Calculated properties

According to r²SCAN, Ag2SiSSe2 in Cmc21 has a me* of 0.19 m₀.
At the DFT-LDA level, an ultrathin sheet of SiBiTe3 in R-3 (3-layer) shows a me* of 0.10 m₀.
At the SOGGA level, CsRbKCdF5 in Imm2 shows a me* of 0.51 m₀.
At the rVV10 level, a sheet of CrS2 in R3m (3 layers) shows a me* of 0.92 m₀.